Computed values

According to MACE-MPA-0 (machine-learned potential), tungsten chromium phosphide (WCrP4) (No. 8) has an isotropic shear modulus μ (Hill approximation) of 99.04 GPa, a VRH-averaged elastic modulus E of 245.1 GPa, a Poisson's ratio (Voigt–Reuss–Hill average) of 0.237, a longitudinal sound speed in the polycrystalline material of 6.354 km s⁻¹, a shear sound speed (polycrystalline) of 3.728 km s⁻¹ and a Debye temperature from elastic wave velocities of 510.9 K.